Computed values

At the r²SCAN ΔSCF on r²SCAN+rVV10 geometries level, a surface Ti atom (bonded to H and 9 Ti; level with the adsorbate-free surface's top heavy atom; one of 2 alike) beside reacted EtSH (split into C2H5S (on Ti) and H (on Ti)) on bare (0001)-oriented titanium surface (adsorption density 0.84 nm⁻²) (remark: its lab check passed, but had no case like this; other products may be lower) shows a Ti 2p3/2 binding energy (referenced to the Fermi level, calibrated to one measured line) of 453.63 eV, a Ti 2p3/2 core-level shift with respect to the substrate line of -0.09 eV, a Ti 2p3/2 CLS in the initial-state approximation, relative to the substrate peak of 0.03 eV and a final-state contribution to the Ti 2p3/2 core-level shift relative to the substrate peak of -0.12 eV.